Task: estimate the DFT-r2SCAN result for tetragonal Zr2FeRu (P4/mmm).
Answer: Zr 4d projected DOS at the Fermi level (states/eV per Zr atom) 0.29, Fe 3d projected DOS at the Fermi level (states/eV per Fe atom) 0.30 and Ru 4d projected DOS at the Fermi level (states/eV per Ru atom) 0.26

Q: What does DFT-HSE06 give for monoclinic Li3GaF6?
A: The calculated band gap is 9.1 eV.

Q: What does r2SCAN+rVV10 give for monoclinic C12H6Br4O4S (C2/c)?
A: The CBM effective mass is 3.50 m0.

Q: What does DFT-r2SCAN give for tetragonal La2Ni4SnSb3 (P-4m2)?
A: The volume per atom is 20 Å^3/atom.